{"formula": "(100)-oriented monoclinic Cu2HfS2Se surface", "sg": "C2/m, no. 12", "case": "film thickness 9.2 Å", "xc": "HSE12", "electron affinity [eV]": 3.30}
{"formula": "(11-20)-oriented trigonal CaAg2S2 surface", "sg": "P-3m1, no. 164", "case": "film thickness 10.3 Å", "xc": "DFT (LDA)", "electron affinity [eV]": 4.07}
{"formula": "(010)-oriented monoclinic HgZn2Se3 surface", "sg": "Cc, no. 9", "case": "film thickness 18.5 Å", "xc": "DFT-PBEsol", "electron affinity [eV]": 4.66}
{"formula": "(110)-oriented tetragonal ordered Sn0.8Ge0.2Se surface", "sg": "I4, no. 79", "case": "film thickness 13.1 Å", "xc": "DFT-HSE06", "electron affinity [eV]": 3.56}
{"formula": "Rb2RhF6", "sg": "P-3m1", "case": "(11-20) surface, 8.8 Å film", "xc": "DFT-r2SCAN", "electron affinity [eV]": 6.22}
{"formula": "RbMgSb", "sg": "P4/nmm", "case": "(100) surface, 21.8 Å film", "xc": "DFT-HSE06", "electron affinity [eV]": 2.22}
{"formula": "(11-20)-oriented wurtzite cadmium(II) oxide surface", "case": "film thickness 3.6 Å", "xc": "HSEsol", "electron affinity [eV]": 4.48}
{"formula": "TaOI2", "case": "two-dimensional crystal", "xc": "DFT-PBEsol", "electron affinity [eV]": 4.08}
{"formula": "(100)-oriented tetragonal In2GaAsSb2 surface", "sg": "I-4m2, no. 119", "case": "film thickness 4.4 Å", "xc": "DFT-PBEsol", "electron affinity [eV]": 3.96}
{"formula": "In2ZrI6", "sg": "R-3", "case": "sheet, 2 layers", "xc": "DFT-HSE06", "remark": "doubtful: the run may have ended in a false, metastable or unconverged electronic or spin state", "electron affinity [eV]": 3.97}
{"formula": "Al4N2PAs", "sg": "P3m1", "case": "(11-20) surface, 5.3 Å film", "xc": "DFT-PBEsol", "electron affinity [eV]": 3.91}
{"formula": "(111)-oriented cubic Cs2NpBr6 surface", "sg": "Fm-3m, no. 225", "case": "film thickness 12.7 Å", "xc": "DFT-HSE06", "electron affinity [eV]": 3.83}
{"formula": "monoclinic ordered HfS1.5Se0.5", "sg": "Pm, no. 6", "case": "two-dimensional crystal, 1 monolayer", "xc": "HSE06+D3", "electron affinity [eV]": 4.94}
{"formula": "(11-20)-oriented hexagonal ordered YAs0.5Sb0.5 surface", "sg": "P6_3/mmc, no. 194", "case": "film thickness 6.2 Å", "xc": "DFT-HSE06", "electron affinity [eV]": 3.72}
{"formula": "(11-20)-oriented trigonal NaRhS2 surface", "sg": "P-3m1, no. 164", "case": "film thickness 10.8 Å", "xc": "rev-vdW-DF2", "electron affinity [eV]": 4.50}
{"formula": "(001)-oriented tetragonal Ag4TeO5 surface", "sg": "I4/m, no. 87", "case": "film thickness 7.8 Å", "xc": "DFT-r2SCAN", "electron affinity [eV]": 5.26}